First-principles data

Compound; Space group; Case; Method; Result
Sc4PAs3; Cmmm; uniaxial strain ∥ [010]: +3%, transverse dimensions constant; optB88-vdW; density of states N(E) averaged over approximately EF ± 0.2 eV 0.127 states/eV per atom
InSnAu2; Fm-3m; -; optB88-vdW; "density of states N(E) averaged over approximately EF ± 0.2 eV 0.420 states/eV per atom; average vF 12.06 10⁵ m/s"